Simulation summary

Task: estimate the GFN1-xTB (tight binding) result for ZrSi2N4 (Pm) (-3.6% uniaxial strain along [010], other dimensions held).
Answer: conduction-band effective mass 3.62 m0

Task: estimate the r2SCAN result for Ti2Fe4SnC (P4/mmm).
Answer: DOS at the Fermi level 0.057 states/eV per atom

Q: What does PBE give for spinel CdIn2O4 ((110) plane strained biaxially by +2.25%) (remark: doubtful)?
A: The hole effective mass m_h* harmonically averaged over directions is 2.243 m0.

Q: What does PBE+D3(BJ) give for InGa3Te4 (P3m1) (+0.8% biaxial strain in the (0001) plane)?
A: The atomic volume is 31.4 Å^3/atom.

Task: estimate the PBE result for HfSiO4 (P-3m1) (at 2 GPa).
Answer: hole effective mass m_h* harmonically averaged over directions 1.361 m0

Task: estimate the PBE result for MnFeC2O6 (R-3).
Answer: a-axis length 4.766 Å, unit-cell parameter c 15.56 Å, crystallographic density D_x 3.757 g/cc and average nearest-neighbour interatomic distance 1.476 Å

Task: estimate the PBE result for Pd3Nb2S8 (Pbam) (-0.75% biaxial strain in the (001) plane).
Answer: a-axis length 10.71 Å, b-axis lattice constant 14.80 Å, unit-cell parameter c 3.486 Å, crystallographic density D_x 4.579 g/cc, average nearest-neighbour interatomic distance 2.371 Å and shortest bond length from Pd to its first coordination sphere 2.342 Å

Q: What does r2SCAN+rVV10 give for CuZnO2 (P3m1, trigonal) (remark: doubtful: it includes the strain energy of another functional's geometry)?
A: The ΔH_f is -1.09 eV per atom.